Simulation summary

With r2SCAN+rVV10, we obtain for NO on the Ge(100)-(2×1):H surface, one H on every dimer atom (molecularly adsorbed at 0.78 per nm²) (remark: at best metastable, as a reacted form is lower in r2SCAN+rVV10) a shortest nonbonded N···Ge distance between adsorbate N and surface Ge of 3.08 angstrom and a largest N-O bond length change upon adsorption of 0.006 angstrom.